[HSE] monoclinic Rb3Dy2YS6 [No. 12] (remark: 4f levels left out): computed direct gap Eg^dir = 3.62 eV
[HSE] rhombohedral Tl2CaCoF6 [No. 166]: computed direct gap Eg^dir = 4.22 eV, computed E_gap with SO coupling = 3.99 eV
[r²SCAN+rVV10] C3H9IN6O [P-1]: computed direct gap Eg^dir = 3.96 eV, computed E_gap with SO coupling = 3.73 eV
[HSE] monoclinic NdEr3S6 [No. 11] (remark: 4f levels left out): computed direct gap Eg^dir = 1.80 eV
[HSE] C13H32Br2N2O2 [P1]: computed direct gap Eg^dir = 6.19 eV, computed E_gap with SO coupling = 6.03 eV, computed Eg^dir (with SOC) = 6.06 eV
[r²SCAN+U] monoclinic HgMn(SeO4)2 [No. 12]: computed direct gap Eg^dir = 1.43 eV, computed E_gap with SO coupling = 1.26 eV
[HSE] monoclinic C10H16MgO14 [No. 10]: computed direct gap Eg^dir = 4.11 eV, computed E_gap with SO coupling = 4.04 eV
[HSE] hexagonal DyHCl2 [No. 194] (remark: 4f levels left out): computed direct gap Eg^dir = 5.39 eV